First-principles data

crystal  symmetry  functional  ratio of absorption cross-section to particle volume for a small sphere suspended in water at wavelengths of 400 to 700 nm [μm²/μm³]  ratio of absorption cross-section to particle volume for a small sphere suspended in water at wavelengths of 700 to 1350 nm [μm²/μm³]
A15 V3Si  Pm-3n  r2SCAN  10  3.6
KZrS2  R-3m  r2SCAN  5.5  23
TaFe4Ni  F-43m  r2SCAN  14  3.7
ScZrCSe  P-6m2  r2SCAN  14  4.7
CaYNi2Ge4  Amm2  r2SCAN  16  8.7
Ba2PdGa10  I4/mmm  r2SCAN  13  5.2
ScRuIn2  Cmcm  r2SCAN  11  4.6
La2Pt4SnSi3  P-4m2  r2SCAN  22  7.1
CeYS2F2  P4mm  r2SCAN  1.2  0.43
Ca2Zn5Al3  P-4m2  r2SCAN  15  5.6
AgGe5Te6  C2/m  r²SCAN+rVV10  7.2  1.9
PrAgPb  P63mc  r2SCAN  12  2.9
Zr5Zn3  P4/mmm  r2SCAN  13  4.6
TmCo2Si2  I4/mmm  r2SCAN  18  6.5
Mg8Ir  I4/mmm  r2SCAN  12  3.5
Ta7Mo5  Cmmm  r2SCAN  12  4.7